Calculated properties

DFT-PBEsol run on BaSrIrGa (space group R3m) (remark: doubtful) finished: basal-plane resistivity due to electron-phonon scattering at 300 K = 96.53 μΩ-cm, phonon contribution to the c-axis resistivity at 300 K = 89.56 μΩ-cm, EPC constant λ = 0.461, electron mean free path (EMFP) at 300 K = 5.515 nm
DFT-PBEsol run on Ru2SrGe2 (space group I4/mmm, No. 139) finished: basal-plane resistivity due to electron-phonon scattering at 300 K = 27.66 μΩ-cm, phonon contribution to the c-axis resistivity at 300 K = 32.62 μΩ-cm, EPC constant λ = 0.210, electron mean free path (EMFP) at 300 K = 9.475 nm
DFT-PBEsol run on Hf2CS (space group R3m, No. 160) (remark: doubtful) finished: basal-plane resistivity due to electron-phonon scattering at 300 K = 26.98 μΩ-cm, phonon contribution to the c-axis resistivity at 300 K = 52.35 μΩ-cm, EPC constant λ = 0.102, electron mean free path (EMFP) at 300 K = 25.87 nm
DFT (r2SCAN) run on Ti2Hf (space group P6/mmm, No. 191), on the lattice of HfZr2 (remark: doubtful) finished: basal-plane resistivity due to electron-phonon scattering at 300 K = 110.5 μΩ-cm, phonon contribution to the c-axis resistivity at 300 K = 128.5 μΩ-cm, EPC constant λ = 0.295, electron mean free path (EMFP) at 300 K = 3.913 nm
DFT-PBEsol run on InCu2Mg3 (space group P4/mmm, No. 123), on the lattice of Mg3Pd2In finished: basal-plane resistivity due to electron-phonon scattering at 300 K = 5.604 μΩ-cm, phonon contribution to the c-axis resistivity at 300 K = 7.849 μΩ-cm, EPC constant λ = 0.335, electron mean free path (EMFP) at 300 K = 16.25 nm
DFT-PBEsol run on YNi2Ga4 (space group I4/mmm) (remark: doubtful) finished: basal-plane resistivity due to electron-phonon scattering at 300 K = 39.85 μΩ-cm
DFT-PBEsol run on TiYB4 (space group P6/mmm, No. 191), on the lattice of YZrB4 finished: basal-plane resistivity due to electron-phonon scattering at 300 K = 9.158 μΩ-cm, phonon contribution to the c-axis resistivity at 300 K = 14.07 μΩ-cm, EPC constant λ = 0.280, electron mean free path (EMFP) at 300 K = 12.39 nm
DFT (r2SCAN) run on W4Mo5 (space group P-3m1, No. 164) finished: basal-plane resistivity due to electron-phonon scattering at 300 K = 6.377 μΩ-cm, phonon contribution to the c-axis resistivity at 300 K = 6.097 μΩ-cm, EPC constant λ = 0.335, electron mean free path (EMFP) at 300 K = 14.44 nm
DFT (r2SCAN) run on CaLaSi4 (space group I-4m2, No. 119), on the lattice of SrCaSi4 finished: basal-plane resistivity due to electron-phonon scattering at 300 K = 27.24 μΩ-cm, phonon contribution to the c-axis resistivity at 300 K = 70.94 μΩ-cm, EPC constant λ = 0.579, electron mean free path (EMFP) at 300 K = 6.142 nm
DFT-PBEsol run on Mg2CaSr3 (space group P4/mmm, No. 123), on the lattice of Ba3CaMg2 finished: basal-plane resistivity due to electron-phonon scattering at 300 K = 28.80 μΩ-cm, phonon contribution to the c-axis resistivity at 300 K = 35.95 μΩ-cm, EPC constant λ = 0.256, electron mean free path (EMFP) at 300 K = 7.089 nm
DFT-PBEsol run on LaSiAl3 (space group I4mm, No. 107), on the lattice of LaGaAl3 finished: basal-plane resistivity due to electron-phonon scattering at 300 K = 31.57 μΩ-cm, phonon contribution to the c-axis resistivity at 300 K = 21.91 μΩ-cm, EPC constant λ = 0.623, electron mean free path (EMFP) at 300 K = 6.218 nm
DFT-PBEsol run on Lu4CS3 (space group I4/mmm), on the lattice of Sc4CS3 finished: basal-plane resistivity due to electron-phonon scattering at 300 K = 12.57 μΩ-cm, phonon contribution to the c-axis resistivity at 300 K = 16.89 μΩ-cm, EPC constant λ = 0.337, electron mean free path (EMFP) at 300 K = 10.52 nm